Simulation summary

HSE06 predicts that monoclinic PbBa2SiSe6 (space group C2) (remark: doubtful: the cell and its end members may not have kept one structure) has a ΔH_mix relative to BaSiSe3 (C2/m) and BaPbSe3 (C2/m) of 41.70 meV atom⁻¹.